{"formula": "bare Si0.5Ge0.5(001)-2×1 surface, epitaxially strained to silicon (−2.0%)", "case": "reaction SiH2Cl2(g) → SiHCl2* + H* (dissociative adsorption) at the two atoms of one dimer (bare Si and bare Si), A = 2.36 nm² per surface cell", "xc": "transition-state theory on r2SCAN+rVV10", "remark": "this method missed its lab check on barriers; one random arrangement of the alloy", "log₁₀ of the first-order rate constant for reaction from the adsorbed state, in s⁻¹, at 800 °C": 10.6, "log₁₀ of the first-order rate constant for reaction from the adsorbed state, in s⁻¹, at 1000 °C": 10.8}
{"formula": "Si(111), with one H on each top Si atom", "case": "reaction Si-H* + InMe3 → Si-InMe2* + CH4 (ligand exchange on a hydrogen-ended surface), 1.15 nm² cell", "xc": "transition-state theory on HSE06-D3(BJ)//r2SCAN+rVV10 with a ωB97M-V cluster correction", "remark": "not checked against measurements", "log10 of the first-order rate constant in s⁻¹ for barrier crossing from the adsorbed state at 300 °C": -0.9, "log10 of the first-order rate constant in s⁻¹ for barrier crossing from the adsorbed state at 400 °C": 0.9}
{"formula": "α-cristobalite SiO2(101) with 4.9 single silanols per nm²", "case": "etch step (*O)3SiH + HF(g) + H2O(g) → (*O)2SiHF + *OH + H2O(g) (HF breaking the Si-O back bond, with H2O as the proton's relay), 1.63 nm² cell", "xc": "transition-state theory on HSE06-D3(BJ)//r2SCAN+rVV10 with a ωB97M-V cluster correction", "remark": "r2SCAN+rVV10 missed its lab check on barriers; the products lie above the transition state", "base-10 logarithm of the first-order rate constant in s⁻¹ for reaction of the adsorbed reactant at 25 °C": -8.0, "base-10 logarithm of the first-order rate constant in s⁻¹ for reaction of the adsorbed reactant at 250 °C": 0.3, "base-10 logarithm of the first-order rate constant in s⁻¹ for reaction of the adsorbed reactant at 600 °C": 4.7}
{"formula": "Ru(0001) with its terrace covered by 8.9 O per nm²", "case": "etch step *RuO2 + *O → RuO3(g) (the Ru is an adatom, and takes O from the terrace), surface area of 1.01 nm² per cell", "xc": "transition-state theory on RPBE//r2SCAN+rVV10", "remark": "not checked against measurements; the products lie above the transition state", "log10(k [s⁻¹]) of the activated step at 25 °C": 5.2, "log10(k [s⁻¹]) of the activated step at 250 °C": 8.6, "log10(k [s⁻¹]) of the activated step at 600 °C": 10.5}